Simulation summary

monoclinic ZrO2 [No. 14], C_O-Si_Zr associate, charge +1, spin 1/2, on the O site with 4 Zr at a mean 2.21 Å, about C1 symmetry, nucleus: Zr with 7 O at 2.02 to 2.41 Å, 3.39 Å from the atom with the most spin | DD-PBE0 on HSE06 geometries (remark: this charge is never the stable one; the isotropic part is numerically unsure by about 3 MHz; the isotropic part lacks core polarization) | a_iso(⁹¹Zr) -6.30 MHz